First-principles data

We ran DFT-r2SCAN on cubic LiCoCuSi (F-43m) and found that its largest atomic moment is 1.41 μB, its magnetisation is 0.00 T, its size of the spin polarisation at Fermi level is 0.0 % and its lead of parallel spins over the best other order is -5.1 meV per magnetic atom.

When monoclinic BaB2O2F4 (P21/c) is calculated with DD-r²SCANH with spin-orbit coupling, the excess of the least direct gap over the band gap by DD-r2SCANH is 0.00 eV.

We ran DFT-r2SCAN on trigonal Co2Ni7H3 (P-31m) and found that its density is 8.73 g/cm³, its cohesive energy is 4.05 eV/atom and its states at Fermi level is 0.986 per eV per atom.

When trigonal NiZrWO6 (P312) is calculated with r²SCAN+U, the calculated least direct gap is 3.17 eV.

We ran DFT-PBE on cubic TbCoH3 (Pm-3m) and found that its volume is 8.7 Å³/atom.

When tetragonal KSn2I5 (I4/mcm) is calculated with r²SCAN+rVV10, the calculated band gap is 1.60 eV.

When Li2MgSiO4 (Pc) is calculated with DD-r²SCANH, the calculated band gap is 9.30 eV.

When cubic Ra2AgReO6 (Fm-3m) is calculated with DFT-r2SCAN, the electronic permittivity by r2SCAN is 4.95.

When Mn2CrF6 (P21/c) is calculated with r²SCAN+U, the largest atomic moment is 4.19 μB, the magnetisation is 0.00 T and the lead of parallel spins over the best other order is -11 meV per magnetic atom.

We ran r²SCAN+rVV10 on Cs2CdO2 (Pbcn) and found that its density is 5.84 g/cm³, its energy above competing phases is -26 meV/atom and its cohesive energy is 3.02 eV/atom.

We ran DFT-r2SCAN on tetragonal U2Ru2Sn (P4/mbm) and found that its largest atomic moment is 1.65 μB and its size of the spin polarisation at Fermi level is 48 %.

We ran DFT-HSE06 on MoSCl (F-43m) and found that its calculated band gap is 1.86 eV.